formula, symmetry, system, measured, method, remark, result
MoS3, Pnma, +1.2% biaxial strain in the (001) plane, -, r²SCAN+rVV10, -, hole conductivity effective mass (directional harmonic mean) 1.127 m_e; E_strain 1.143 meV atom⁻¹; average of the two in-plane principal stresses (tension taken as positive) 0.730 GPa
BaHf2O7Zr, "C2, monoclinic", -, -, LDA, doubtful, hole conductivity effective mass (directional harmonic mean) 2.121 m_e
F4O2Os, "P61, hexagonal", -, -, LDA, -, cell volume per atom 11.7 Å³ per atom
TiO2(B), C2/m, -, "TiO2 (anatase, I41/amd): hole mass 0.8 m_e (298 K)", r2SCAN, -, hole conductivity effective mass (directional harmonic mean) 3.804 m_e
O5Ti4, "I4/m, tetragonal", uniaxially strained by +1% along [001], "unstrained TiO1.25 (I4/m): a = 6.594 Å (ordered tetragonal superstructure, long annealed at 700 and 400 C)", r2SCAN, -, lattice parameter a 6.583 Å; c lattice constant 4.185 Å; ρ 4.971 g/cm3; average nearest-neighbor distance 2.032 Å; minimum distance from O to its nearest neighbors 2.001 Å; d_max from O to its first coordination shell 2.128 Å
Ba2CdO6Se, "Fm-3m, cubic", -, -, vdW-DF-cx, -, B0 114 GPa
Ag2I4BrCl, Pm, -, -, PET-OMAD-S+D3(BJ) (machine-learned potential), without LO-TO splitting, ω_max(Γ) 208 cm⁻¹
La2O6PbZr, "R3, rhombohedral", -, -, r2SCAN, -, cell volume per atom 16.3 Å³ per atom